Simulation summary

LAK with a full core hole on r²SCAN geometries run on amorphous In-Ga-Zn-O (In:Ga:Zn = 1:3:6), mean spectrum of 8 random O atoms, quenched sample no. 4, free of defects, convolved with a 1 eV broadening function, energies calibrated on the observed peak of ZnO (remark: such values missed their lab check; a learned potential made the glass) finished: leading-edge position of the O K-edge XAS at σ_abs = 0.25 Mb = 532.08 eV, spectral centroid Ec of the oxygen K-edge absorption in the range 528 to 548 eV = 538.53 eV, O K-edge NEXAFS peak energy (sole peak) = 535.4 eV
r²SCAN run on charge-compensated Y/Gd co-doped polar orthorhombic HfO2 (Pca2_1) with Y on 3.12% and Gd on 3.12% of cation sites and vacancies on 1.56% of O sites, stress-free, single Hf30YGdO63 special quasirandom structure, collective polarization reversal through the nonpolar tetragonal intermediate (remark: the same calculation in r2SCAN+rVV10 missed its lab check; the tetragonal structure is distorted; real films switch at far lower fields) finished: ideal coercive field from the steepest point of the switching energy profile, forward = 15.6 MV/cm, intrinsic coercive field from max. dE/dP along the path, backward switching = 11.8 MV/cm
LAK on r²SCAN geometries run on InGaZnO4 (amorphous, quench rate = 3 K/ps), Ga atom (with a share of the trapped electrons; neighbours O at 1.88, 1.93 and 1.94 Å; nearest metal Zn at 2.40 Å; 1.53 Å from the defect) at an O vacancy holding one H (charge -1; as H on metal; the missing O was bonded to 2 In and 1 Zn; nearest metals Zn at 1.4 Å, Ga at 1.5 Å, In at 2.4 Å, Zn at 2.9 Å and Zn at 3.5 Å) (remark: such values missed their lab check; a learned potential made the glass; metals trap two of the electrons, and in HSE06 such forms are almost never as stable as charge +1) finished: ⁷¹Ga QCC (C_Q) = -31.9 MHz, EFG tensor asymmetry = 0.43
r²SCAN run on D022 Al3Ti, D0₂₂ phase (remark: not checked against measurements) finished: EPC constant λ = 0.171, transport e-ph coupling strength in the a direction, λtr,a = 0.189, λtr along the c axis = 0.168, ω_log = 30.8 meV
rev-vdW-DF2 run on Nb (single atom) / free-standing pristine 1L 1H-NbS2, in its adsorbed configuration finished: Bader effective charge of Nb, positive for electron loss = 1.23 e, Hirshfeld magnetic moment of Nb = 0.00 μB, total spin moment M_tot = 0 μB, distance of closest approach between Nb and S atoms = 2.28 Å, minimum Nb-Nb distance = 2.99 Å
r²SCAN+rVV10 run on wurtzite-type ZnO(0001) capacitor with Nb-terminated NbN(111) electrodes at zero bias, 8 cation planes thick, rock-salt NbN strained to fit the film, single domain, planes counted from the interface that the polarization points away from (remark: not checked against measurements; an interface reacted) finished: out-of-plane component of the cation–anion relative polar displacement for cation layer 7 = 0.75 Å, out-of-plane component of the cation–anion relative polar displacement for cation layer 8 = -1.99 Å
optB86b-vdW run on bilayer of WSSe (Se-W-S from the bottom) on WSSe (S-W-Se from the bottom) midway between AbA BcB and AbA CaC stacking, stacking written from the bottom layer up, anion sites capitalized (remark: not checked against measurements; sensitive to the choice of valence shells) finished: energy relative to AbA BcB stacking = 13.89 meV per unit cell, interlayer gap Δz between the interfacial atomic planes = 3.359 Å
HSE06-D3(BJ)//r²SCAN+rVV10 run on a-WO3 surface (4.1 OH nm⁻²) representing the native oxide of tungsten, reaction [C4H12NSi]H* + Hf(NMe2)4 → [C4H12NSi]Hf(NMe2)3* + HNMe2 (Hf(NMe2)4 = tetrakis(dimethylamido)hafnium) at a full inhibitor layer of bis(dimethylamino)dimethylsilane (bound by SiMe2(NMe2)2 + 2 H* → SiC4H13N* + C2H7N; 2.0 per nm²), 1.46 nm² surface unit cell (remark: not checked against measurements; a structure isn't fully relaxed; from a constrained structure, not a true saddle; one patch of a glass that a learned potential made; other bonds change too; the reference layer relaxed to a lower form) finished: ΔE‡ relative to the separated reactants = 0.69 eV
PW6B95-D3(BJ)//ωB97X-D3(BJ) run on abstraction reaction GeH4 + CH3 → GeH3 + CH4 in the gas phase (remark: the same calculation in ωB97M-V missed its lab check on activation energies) finished: enthalpy of activation at 298 K (doublet pathway, from separated reactants) = 11.0 kJ mol⁻¹
DD-RSH-CAM run on 2H-MoSe2 [P6_3/mmc, No. 194], Al_i defect (remark: a lower state may be missing; a charge may not be stable; this method missed its lab check) finished: (3+/2+) level relative to the valence band maximum = 0.05 eV, (3+/2+) level's depth below the conduction band minimum = 1.34 eV
r²SCAN+rVV10 run on free-standing HfO2 slab (parent phase: polar orthorhombic Pca21, orientation: (101), cation layers: 8), bare surfaces, in-plane lattice vectors optimized, as-cleaved areas, polar c-axis, faces assigned from the as-cleaved polarization (remark: this method missed its lab check; the film left that phase as it relaxed, and what it became depends on the search) finished: interlayer relaxation between cation layers 1 and 2 relative to the bulk (numbered from the positive polar surface) = -1.5 %, interlayer relaxation between cation layers 2 and 3 relative to the bulk (numbered from the positive polar surface) = 8.2 %, interlayer relaxation between cation layers 3 and 4 relative to the bulk (numbered from the positive polar surface) = 9.7 %, interlayer relaxation between cation layers 4 and 5 relative to the bulk (numbered from the positive polar surface) = 7.3 %, interlayer relaxation between cation layers 5 and 6 relative to the bulk (numbered from the positive polar surface) = 9.7 %, interlayer relaxation between cation layers 6 and 7 relative to the bulk (numbered from the positive polar surface) = 8.1 %
PBEsol + Boltzmann transport with a constant mean free path run on YAgPb [P-62m], r2SCAN structure (remark: not checked against measurements) finished: transverse ordinary magnetoresistance Δρ/ρ0 (three-axis mean, B × mean free path = 100 T·nm) = 2.7 %, transverse ordinary magnetoresistance Δρ/ρ0 (three-axis mean, B × mean free path = 1000 T·nm) = 92 %, orbital contribution to the longitudinal magnetoresistance at Bλ = 100 T nm, averaged over x, y and z = 0.80 %, orbital contribution to the longitudinal magnetoresistance at Bλ = 1000 T nm, averaged over x, y and z = 16 %